Computed values

formula & case & method & Hirshfeld charge on the Ir atom [e] & Hirshfeld charge on the F atom [e] & Hirshfeld charge on each carbonyl ligand [e] \\
\hline
gaseous IrF(CO)2 & name: dicarbonylfluoroiridium & ωB97X-D3(BJ) & 0.22 & -0.27 & 0.02 \\